First-principles data

1. Ti2P in I4/mmm, tetragonal: DFT-r2SCAN average net Bader charge per Ti atom 1.01 e, average net Bader charge per P atom -2.02 e
2. Sc6InAs2Se3 in C2/m: DFT-r2SCAN Vzz(In) 11.4 ×10²¹ V/m², asymmetry parameter of the electric field gradient at In 0.41, unsigned quadrupole coupling constant (QCC) of In 213 MHz, highest ν_NQR(In) 35.0 MHz, Vzz(As) 0.76 ×10²¹ V/m², asymmetry parameter of the electric field gradient at As 0.87
3. Sr2Pd2Al in Fdd2: DFT-r2SCAN minimum Pd–Al interatomic distance 2.54 angstrom, minimum Sr–Pd interatomic distance 3.16 angstrom
4. AgCuAs2O6 in C2/c, monoclinic: r2SCAN shifted to the HSE06 gap calculated onset–gap separation (E_onset − E_gap) 0.01 eV, photon energy at which the direct absorption coefficient reaches 10 μm⁻¹ 2.81 eV, direct absorption coefficient at 589 nm 7.9 per μm, limiting efficiency of a 0.5-micrometre-thick solar cell based on the direct absorption spectrum 31.9 %
5. TiNbIn2 in P4/mmm, tetragonal: DFT-r2SCAN mean interband ε″ (800–2500 nm) 33
6. Fe3O2F4 in P1, triclinic: r2SCAN+U E above hull 54 meV per atom, crystal density 4.47 g/cm³
7. NaScB2O5 in P21/c, monoclinic: DFT-r2SCAN average net Bader charge per Na atom 0.90 e, average net Bader charge per Sc atom 2.16 e, average net Bader charge per B atom 2.42 e, average net Bader charge per O atom -1.58 e
8. CsTmZnSe3 in Cmcm, orthorhombic: r2SCAN+rVV10 shifted to the HSE06 gap refractive index n along [100] at λ = 589 nm 2.45, refractive index along the b axis at 589 nm 2.32, refractive index at 589 nm for light polarized along c 2.46
9. Ag(NO3)2 in P21/c, monoclinic: r2SCAN+rVV10 shifted to the HSE06 gap static index of refraction (electronic only) 2.04, high-frequency dielectric constant 4.15, 589 nm refractive index 2.40, birefringence Δn at long wavelengths 0.157, 589 nm birefringence 0.466, photon energy at which the direct absorption coefficient reaches 1 μm⁻¹ 2.26 eV
10. K3PrDy2Te6 in C2/m, monoclinic: DFT-HSE06 (remark: 4f levels left out) calculated smallest valence-to-conduction band separation at the same k-point 2.53 eV, calculated band gap including spin-orbit coupling 1.59 eV, calculated minimum direct band gap with spin-orbit coupling 2.40 eV
11. ErRhSn in P-62m, hexagonal: DFT-r2SCAN ε2 at 0.5 eV excluding the intraband (Drude) term 41, ε2 at 0.75 eV excluding the intraband (Drude) term 26, ε2 at 1 eV excluding the intraband (Drude) term 16, ε2 at 1.25 eV excluding the intraband (Drude) term 16, ε2 at 1.5 eV excluding the intraband (Drude) term 18, ε2 at 2 eV excluding the intraband (Drude) term 14
12. Sc4Co2RhZn in R-3m, rhombohedral: DFT-r2SCAN volume 17 A^3/atom